Relaxed structures from a DFT study of these cases:
- an inhibitor layer of iodoethane (bound by EtI → C2H5* + I*) on bare TiN(100)
- a full inhibitor layer of iodoethane (bound by EtI → C2H5* + I*) on bare TiN(100)

They can include metastable forms and reference structures, such as a clean host or a free molecule. Learned potentials proposed many of the starting structures, and made any amorphous part.

A slab (C4H10I2N80Ti80), relaxed in r2SCAN+rVV10 with the first 80 atoms held:
176
Lattice="13.3585 0 0 0 13.3585 0 0 0 22.5" pbc="T T F"
N 0 0 6
N 6.679 0 6
Ti 4.676 0.668 6
Ti 11.355 0.668 6
N 2.672 1.336 6
N 9.351 1.336 6
Ti 0.668 2.004 6
Ti 7.347 2.004 6
N 5.343 2.672 6
N 12.023 2.672 6
Ti 3.34 3.34 6
Ti 10.019 3.34 6
N 1.336 4.008 6
N 8.015 4.008 6
Ti 6.011 4.676 6
Ti 12.691 4.676 6
N 4.008 5.343 6
N 10.687 5.343 6
Ti 2.004 6.011 6
Ti 8.683 6.011 6
N 0 6.679 6
N 6.679 6.679 6
Ti 4.676 7.347 6
Ti 11.355 7.347 6
N 2.672 8.015 6
N 9.351 8.015 6
Ti 0.668 8.683 6
Ti 7.347 8.683 6
N 5.343 9.351 6
N 12.023 9.351 6
Ti 3.34 10.019 6
Ti 10.019 10.019 6
N 1.336 10.687 6
N 8.015 10.687 6
Ti 6.011 11.355 6
Ti 12.691 11.355 6
N 4.008 12.023 6
N 10.687 12.023 6
Ti 2.004 12.691 6
Ti 8.683 12.691 6
Ti 0 0 8.112
Ti 6.679 0 8.112
N 4.676 0.668 8.112
N 11.355 0.668 8.112
Ti 2.672 1.336 8.112
Ti 9.351 1.336 8.112
N 0.668 2.004 8.112
N 7.347 2.004 8.112
Ti 5.343 2.672 8.112
Ti 12.023 2.672 8.112
N 3.34 3.34 8.112
N 10.019 3.34 8.112
Ti 1.336 4.008 8.112
Ti 8.015 4.008 8.112
N 6.011 4.676 8.112
N 12.691 4.676 8.112
Ti 4.008 5.343 8.112
Ti 10.687 5.343 8.112
N 2.004 6.011 8.112
N 8.683 6.011 8.112
Ti 0 6.679 8.112
Ti 6.679 6.679 8.112
N 4.676 7.347 8.112
N 11.355 7.347 8.112
Ti 2.672 8.015 8.112
Ti 9.351 8.015 8.112
N 0.668 8.683 8.112
N 7.347 8.683 8.112
Ti 5.343 9.351 8.112
Ti 12.023 9.351 8.112
N 3.34 10.019 8.112
N 10.019 10.019 8.112
Ti 1.336 10.687 8.112
Ti 8.015 10.687 8.112
N 6.011 11.355 8.112
N 12.691 11.355 8.112
Ti 4.008 12.023 8.112
Ti 10.687 12.023 8.112
N 2.004 12.691 8.112
N 8.683 12.691 8.112
N 0.004 0.009 10.244
N 6.677 0.001 10.244
Ti 4.663 0.646 10.226
Ti 11.345 0.666 10.223
N 2.672 1.337 10.248
N 9.352 1.347 10.243
Ti 0.683 2.039 10.223
Ti 7.352 2.002 10.227
N 5.34 2.674 10.246
N 12.022 2.672 10.243
Ti 3.317 3.347 10.224
Ti 10.028 3.379 10.225
N 1.334 4.006 10.244
N 8.014 4.008 10.248
Ti 6.022 4.704 10.223
Ti 12.698 4.679 10.232
N 4.006 5.344 10.245
N 10.691 5.342 10.243
Ti 1.986 5.975 10.23
Ti 8.688 6.008 10.228
N 0 6.679 10.247
Ti 4.686 7.344 10.224
Ti 11.344 7.307 10.225
N 2.671 8.011 10.248
N 9.351 8.015 10.247
Ti 0.663 8.68 10.23
Ti 7.336 8.658 10.226
N 12.021 9.34 10.242
N 5.342 9.351 10.249
Ti 3.346 10.043 10.223
Ti 10.026 10.02 10.223
N 1.335 10.686 10.244
N 8.009 10.681 10.243
Ti 5.992 11.362 10.224
Ti 12.691 11.355 10.221
N 10.687 12.022 10.237
Ti 2.021 12.688 10.228
Ti 8.682 12.691 10.222
N 6.683 6.68 10.265
N 4.006 12.024 10.262
Ti 9.344 1.332 12.236
Ti 5.354 2.668 12.228
Ti 12.022 2.671 12.233
Ti 8.012 4.017 12.249
Ti 4.013 5.347 12.244
Ti 2.668 8.021 12.233
Ti 9.343 8.013 12.243
Ti 12.024 9.359 12.233
Ti 1.34 10.69 12.246
Ti 8.019 10.688 12.232
Ti 10.685 12.025 12.233
Ti 6.67 13.355 12.245
Ti 13.351 13.351 12.228
N 4.68 0.684 12.343
Ti 2.672 1.333 12.263
N 0.655 1.993 12.337
N 3.353 3.342 12.334
N 6.004 4.66 12.331
N 12.699 4.666 12.329
N 8.699 6.008 12.33
Ti 13.356 6.677 12.261
N 4.659 7.354 12.339
N 11.35 7.36 12.336
N 7.351 8.699 12.343
Ti 5.342 9.353 12.255
N 3.331 10.002 12.333
N 6.027 11.351 12.332
N 1.986 12.697 12.34
N 11.352 0.67 12.384
N 7.346 2.005 12.384
N 10.017 3.338 12.373
N 2.005 6.014 12.374
Ti 6.667 6.687 12.415
N 0.665 8.683 12.386
N 10.018 10.019 12.382
N 12.688 11.357 12.382
Ti 4.005 12.021 12.414
N 8.681 12.69 12.382
Ti 1.348 3.998 12.526
Ti 10.681 5.346 12.529
H 1.928 1.57 14.646
C 10.98 5.44 14.648
H 13.078 6.074 14.617
C 1.443 3.712 14.654
H 3.318 2.636 14.945
H 0.4 3.631 14.99
H 11.129 4.403 14.979
H 11.918 7.376 14.983
C 2.248 2.51 15.132
H 1.837 4.631 15.107
H 10.031 5.771 15.093
C 12.128 6.314 15.134
I 6.69 6.613 15.178
I 4.018 11.964 15.18
H 2.144 2.305 16.203
H 12.363 6.18 16.196
